ScVAs2Br2 [Pm, #6], +1.5% strain along [010], no Poisson relaxation by GW (G0W0@PBE) -> computed Eg (direct) 1.110 eV